RuRh2Co2 (I4/mmm) by DFT-PBEsol -> formation energy 0.06 eV atom⁻¹